First-principles data

crystal & system & functional & remark & result \\
\hline
a-InGaZnO4 obtained at a quenching rate of 270 K ps⁻¹ & O atom (bonded to 1 In and 3 Zn; 3.26 Å from the defect) at interstitial H (charge -1; as H on metal; nearest metals Zn at 1.7 Å, In at 1.8 Å, Ga at 3.0 Å, Zn at 3.0 Å and Ga at 3.5 Å) & LAK on r2SCAN geometries & such values missed their lab check; a learned potential made the glass; usually not the lowest form at this charge & quadrupole coupling C_Q of ¹⁷O 3.34 MHz \\
densified a-SiO2 & one N2 molecule, at rest in the lowest-energy site of one cell, centered 2.56 Å from the nearest atom of the pristine glass, shortest contact N–O 2.74 Å & r2SCAN+rVV10 & the glass is a bond-switching model & Bader charge of the molecule -0.02 e; bond length in the molecule 1.112 Å; largest displacement of an atom of the glass 0.23 Å; strain energy of the glass 0.08 eV \\